An O atom (bonded to 1 In, 1 Ga and 2 Zn; 3.22 Å from the defect) at interstitial H (charge -1; as a hydroxyl; nearest metals Zn at 2.5 Å, In at 2.6 Å, Zn at 2.9 Å, In at 2.9 Å and Zn at 3.4 Å) in amorphous InGaZnO_x (In/Ga/Zn molar ratio 1/1/4) was studied in r²SCAN (remark: not checked against measurements; a learned potential made the glass; metals trap two of the electrons, and in HSE06 such forms are almost never as stable as charge +1; includes a lasting rearrangement of the glass; without the cell's charged background, about 0.2 eV higher per unit of positive charge; with the core hole its sign may differ), where its initial-state O 1s binding-energy shift (relative to its element's mean in the defect-free film) equals 0.21 eV and its initial-state O 1s binding-energy shift (relative to the same atom without the defect) equals 0.02 eV.
Within r²SCAN, an O atom (neighbours Ga at 1.93 Å (which has 4 O), Ga at 1.95 Å (3 O), Zn at 2.01 Å (4 O), In at 2.55 Å (6 O); 3.16 Å from the defect) at interstitial H (charge -1; as H on metal; nearest metals Ga at 1.6 Å, Ga at 1.9 Å, Zn at 3.1 Å, In at 3.1 Å and Ga at 3.4 Å) in amorphous InGaZnO_x (In/Ga/Zn molar ratio 2/1/2) (remark: not checked against measurements; a learned potential made the glass; usually not the lowest form at this charge; includes a lasting rearrangement of the glass; without the cell's charged background, about 0.2 eV higher per unit of positive charge; with the core hole its sign may differ) is found to have an initial-state O 1s binding-energy shift (relative to its element's mean in the defect-free film) of 0.83 eV and an initial-state O 1s binding-energy shift (relative to the same atom without the defect) of 1.10 eV.